Calculated properties

* bare Ru(0001), Mo(C6H6)2 adsorbed, 1.01 nm² cell: transition-state theory on rev-vdW-DF2//r²SCAN+rVV10 (remark: this method missed its lab check on desorption; a structure isn't fully relaxed; crowded by its periodic images; the adsorbed molecule has a nearly broken bond) activation energy for molecular desorption from the Arrhenius equation at 250 °C 3.97 eV, log10 of the rate coefficient for molecular desorption in s⁻¹ at 150 °C -30.0, log10 of the rate coefficient for molecular desorption in s⁻¹ at 250 °C -20.9, log10 of the rate coefficient for molecular desorption in s⁻¹ at 350 °C -14.8, log10 of the rate coefficient for molecular desorption in s⁻¹ at 450 °C -10.4
* methylated a-SiO₂ slab modeling SiOCH, bearing 2.8 Si-CH₃ groups and 1.4 OH groups per nm², tricarbonyl(cycloheptatriene)molybdenum adsorbed, A = 1.45 nm² per cell: transition-state theory on r²SCAN+rVV10 (remark: not checked against measurements; one patch of a glass that a learned potential made; the slab may have a lower form) activation energy for molecular desorption from the Arrhenius equation at 250 °C 0.71 eV, log10(ν_des / s⁻¹) for desorption of the intact molecule at 250 °C 18.5, log10 of the rate coefficient for molecular desorption in s⁻¹ at 150 °C 10.0, log10 of the rate coefficient for molecular desorption in s⁻¹ at 250 °C 11.7, log10 of the rate coefficient for molecular desorption in s⁻¹ at 350 °C 12.8